Computed values

1. Li9SbAs2 (Immm, no. 71): WC (remark: doubtful: it includes the strain energy of another functional's geometry) enthalpy of mixing ΔH_mix from the Fm-3m end members Li3Sb and Li3As 11.18 meV/atom